rhombohedral intermetallic Rh₄Zn₃Sn (#166)
functional: r²SCAN
states at Fermi level with spin-orbit coupling: 0.30 per eV per atom

monoclinic rubidium mercury plutonium telluride (Rb₂Hg₂PuTe₄) (#12)
functional: r2SCAN+rVV10
states at Fermi level with spin-orbit coupling: 0.41 per eV per atom

ZrNb2Sn (Cmcm)
functional: r²SCAN
states at Fermi level with spin-orbit coupling: 0.80 per eV per atom

monoclinic rubidium radium oxide (RbRa₄O₅) (#12)
functional: r²SCAN
states at Fermi level with spin-orbit coupling: 0.45 per eV per atom

PtSnTe4 (P2/m)
functional: r2SCAN+rVV10
states at Fermi level with spin-orbit coupling: 0.25 per eV per atom

tetragonal intermetallic Mg₂In₂Bi (#127)
functional: r2SCAN+rVV10
states at Fermi level with spin-orbit coupling: 0.33 per eV per atom

trigonal bismuth indium iridium oxide (BiInIrO₆) (#163)
functional: r²SCAN
states at Fermi level with spin-orbit coupling: 0.10 per eV per atom

tetragonal BiZrSi₂O₈ (#119)
functional: r²SCAN
states at Fermi level with spin-orbit coupling: 0.21 per eV per atom

Pd6AuGe (P4/mmm)
functional: r²SCAN
states at Fermi level with spin-orbit coupling: 0.69 per eV per atom

rhombohedral intermetallic Sr₂CaPt₉ (#166)
functional: r²SCAN
states at Fermi level with spin-orbit coupling: 0.58 per eV per atom

L11 CoPt
functional: r²SCAN
states at Fermi level with spin-orbit coupling: 0.89 per eV per atom
cohesive energy with spin-orbit coupling: 4.93 eV/atom

orthorhombic cobalt iridium silicide (Co₃IrSi₂) (#26)
functional: r²SCAN
states at Fermi level with spin-orbit coupling: 0.49 per eV per atom
cohesive energy with spin-orbit coupling: 5.29 eV/atom

rhombohedral Ag₆IF₁₂ (#148)
functional: r²SCAN
states at Fermi level with spin-orbit coupling: 0.40 per eV per atom

MgZrAu2 (Fm-3m)
functional: r²SCAN
states at Fermi level with spin-orbit coupling: 0.49 per eV per atom

PtGeSb (P21/c)
functional: r²SCAN
states at Fermi level with spin-orbit coupling: 0.018 per eV per atom

cubic intermetallic ZrPtCu₄ (#216)
functional: r²SCAN
states at Fermi level with spin-orbit coupling: 0.21 per eV per atom
cohesive energy with spin-orbit coupling: 4.81 eV/atom

orthorhombic hafnium zirconium copper germanide (HfZrCuGe₄) (#63)
functional: r²SCAN
states at Fermi level with spin-orbit coupling: 0.26 per eV per atom

cubic magnesium platinum arsenide (MgPtAs) (#216)
functional: r²SCAN
states at Fermi level with spin-orbit coupling: 0.41 per eV per atom

hexagonal yttrium chromium telluride (Y₆CrTe₂) (#189)
functional: r2SCAN+rVV10
states at Fermi level with spin-orbit coupling: 0.62 per eV per atom

Au6InAl3 (P21/m)
functional: r²SCAN
states at Fermi level with spin-orbit coupling: 0.28 per eV per atom

ZrTe2 (C2/m)
functional: r2SCAN+rVV10
states at Fermi level with spin-orbit coupling: 0.15 per eV per atom

Sc2Zr2CBi2 (I4/mmm)
functional: r²SCAN
states at Fermi level with spin-orbit coupling: 0.66 per eV per atom

cubic scandium iridium carbide (Sc₂Ir₆C) (#225)
functional: r²SCAN
states at Fermi level with spin-orbit coupling: 0.31 per eV per atom
cohesive energy with spin-orbit coupling: 6.63 eV/atom

tetragonal intermetallic ScPt₆Al (#123)
functional: r²SCAN
states at Fermi level with spin-orbit coupling: 0.67 per eV per atom
cohesive energy with spin-orbit coupling: 5.70 eV/atom

tetragonal intermetallic Au₆ZnAl (#139)
functional: r²SCAN
states at Fermi level with spin-orbit coupling: 0.25 per eV per atom

Rb4TeI7 (C2/m)
functional: r2SCAN+rVV10
states at Fermi level with spin-orbit coupling: 0.20 per eV per atom

tetragonal intermetallic MgTa₄Ru₅ (#123)
functional: r²SCAN
states at Fermi level with spin-orbit coupling: 0.60 per eV per atom
cohesive energy with spin-orbit coupling: 6.65 eV/atom

monoclinic lanthanum platinum gold nitride (La₆Pt₂AuN) (#14)
functional: r²SCAN
states at Fermi level with spin-orbit coupling: 0.83 per eV per atom

monoclinic potassium gold plutonium telluride (K₂Au₂PuTe₄) (#12)
functional: r2SCAN+rVV10
states at Fermi level with spin-orbit coupling: 0.52 per eV per atom

tetragonal intermetallic Ti₅PdPt₂ (#115)
functional: r²SCAN
states at Fermi level with spin-orbit coupling: 0.72 per eV per atom

tetragonal intermetallic Zr₈Ta (#139)
functional: r²SCAN
states at Fermi level with spin-orbit coupling: 1.44 per eV per atom
cohesive energy with spin-orbit coupling: 5.68 eV/atom

Ta5Si (Cmmm)
functional: r²SCAN
states at Fermi level with spin-orbit coupling: 0.56 per eV per atom
cohesive energy with spin-orbit coupling: 7.20 eV/atom